First-principles data

At the r2SCAN level, Ag5SnSe6 in C2/m shows an ε2 at 0.5 eV excluding the intraband (Drude) term of 72, an ε2 at 0.75 eV excluding the intraband (Drude) term of 45, an ε2 at 1 eV excluding the intraband (Drude) term of 26, an ε2 at 1.25 eV excluding the intraband (Drude) term of 15, an ε2 at 1.5 eV excluding the intraband (Drude) term of 11 and an ε2 at 2 eV excluding the intraband (Drude) term of 4.8.

At the r2SCAN level, Sr2HfPd3Sb4 in P-4m2 shows a mean atomic volume of 24.4 Å^3/atom.

According to r2SCAN, SrPdS2 in Cmcm has an effective hole mass along the crystallographic c axis of 0.67 m₀, an effective hole mass parallel to b of 17 m₀ and a hole effective mass along the a axis of 32 m₀.

At the r²SCAN shifted to the HSE06 gap level, Sr3ZnTa2O9 in P-3m1 shows a long-wavelength refractive index of 2.00, an ε∞ of 4.00, a refractive index at a wavelength of 589 nm of 2.04, a Δn (long-wavelength limit) of 0.013, a birefringence (λ = 589 nm) of 0.014 and an Abbe number of 38.

At the r²SCAN+U level, RbCeCu2F8 in I422 shows a principal EFG component Vzz at the Rb site of 5.02 ×10²¹ V/m², an asymmetry parameter of the electric field gradient at Rb of 0.02, a magnitude of e²qQ/h at the Rb site of 16.2 MHz, a maximum rubidium nuclear quadrupole resonance (NQR) frequency of 8.11 MHz, a principal EFG component Vzz at the Cu site of -11.8 ×10²¹ V/m² and an asymmetry parameter of the electric field gradient at Cu of 0.04.

According to r2SCAN, Mg2PdZn2 in C2/c has a principal EFG component Vzz at the Mg site of 0.72 ×10²¹ V/m², an asymmetry parameter of the electric field gradient at Mg of 0.61, a magnitude of e²qQ/h at the Mg site of 3.48 MHz, a maximum magnesium nuclear quadrupole resonance (NQR) frequency of 0.981 MHz, a principal EFG component Vzz at the Pd site of -3.28 ×10²¹ V/m² and an asymmetry parameter of the electric field gradient at Pd of 0.79.

According to r²SCAN+rVV10 shifted to the HSE06 gap, C15H16AlN3O in P-1 has a long-wavelength refractive index of 1.86, an ε∞ of 3.47, a refractive index at a wavelength of 589 nm of 1.97, a Δn (long-wavelength limit) of 0.552, a birefringence (λ = 589 nm) of 0.716 and an Abbe number of 8.8.

At the r²SCAN+SOC level, V2RhPt9 in P4/mmm shows a magnetic anisotropy energy density of -0.85 MJ/m³, a magnetic anisotropy ΔE of -0.47 meV per magnetic atom and a spin-only magnetisation of 0.11 T.

According to r2SCAN, CoNiPd in C2/m has a μ_Co of 2.12 μ_B, a μ_Ni of 0.85 μ_B and a μ_Pd of 0.28 μ_B.

According to r²SCAN+rVV10, Ba2HOBr in Cmme has an electron occupation of the 5p subshell per barium atom of 6.0, an occupied Ba 5p band centre relative to the VBM of -10.92 eV, an electron occupation of the 2p subshell per oxygen atom of 5.4, an occupied O 2p band centre relative to the VBM of -0.68 eV, an electron occupation of the 1s subshell per hydrogen atom of 1.7 and an occupied H 1s band centre relative to the VBM of -0.57 eV.

According to r²SCAN+rVV10, AgCuTiTe3 in C2/m has an energy separation between the two highest valence bands of 0.00 eV.

According to r²SCAN+rVV10, Sr4P in Pm-3m has a λ at the reflectance dip of 630 nm and a minimum reflectance of the dip of 29 %.

According to r²SCAN+rVV10, Nb3Te5 in P1 has a mean atomic volume of 25.7 Å^3/atom.

At the r2SCAN level, TaNb3V8 in P3m1 shows a lightness (L*) of 84, an a* value of -2, a b* of 3 and a CIELAB chroma of 4.

At the r²SCAN+rVV10 level, C18H33N3O5 in P1 shows an electron occupation of the 2p subshell per carbon atom of 2.8, an occupied C 2p band centre relative to the VBM of -4.72 eV, an electron occupation of the 1s subshell per hydrogen atom of 0.7, an occupied H 1s band centre relative to the VBM of -4.96 eV, an electron occupation of the 2p subshell per oxygen atom of 4.5 and an occupied O 2p band centre relative to the VBM of -3.19 eV.

At the HSE06 level, LiBaGdS3 in C2/m shows a computed Eg of 2.58 eV.

According to r²SCAN+U shifted to the HSE06 gap, V4O3F9 in P1 has a long-wavelength refractive index of 1.80, an ε∞ of 3.25, a refractive index at a wavelength of 589 nm of 1.87, a Δn (long-wavelength limit) of 0.286, a birefringence (λ = 589 nm) of 0.365 and an Abbe number of 12.

According to r2SCAN, Mg4Pd3Ga in P4/mmm has a bulk modulus K of 87 GPa.

At the r²SCAN+U level, Y2Co(SO4)2(TeO3)2 in P-1 shows a μ_Co of 2.62 μ_B.

At the r2SCAN level, BaCu2Ge2 in P4/nmm shows a reflectance (λ = 450 nm) of 30 %, a reflectance (λ = 550 nm) of 44 %, a reflectance (λ = 633 nm) of 58 % and a reflectance (λ = 650 nm) of 59 %.

According to r²SCAN+SOC, C22H12N2O2S in P-1 has a VB spin splitting of 0.00 meV, a k-linear spin-splitting coefficient of the valence band of 0.00 eV Å, a magnitude of the conduction-band spin splitting of 0.00 meV and a conduction-band spin-splitting constant α of 0.00 eV Å.

According to r²SCAN+U, W2O2(PO4)(P2O7) in P-1 has a mean atomic volume of 14.4 Å^3/atom.

At the r²SCAN+U level, CaNi(CO3)2 in R-3 shows an elastic tensor component C11 of 221 GPa, an elastic tensor component C12 of 86.0 GPa, an elastic tensor component C13 of 72.9 GPa, an elastic tensor component C33 of 123 GPa, an elastic tensor component C44 of 44.7 GPa and an elastic tensor component C14 of 22.5 GPa.

At the r2SCAN level, BaMgPdZn in R3m shows a shear elastic modulus of 14.1 GPa, a Young's modulus E of 38.0 GPa, a Poisson's ratio ν of 0.34, a calculated density of 5.22 g/cm3, a bulk modulus (K) of 39.6 GPa and a universal elastic anisotropy index of 1.4.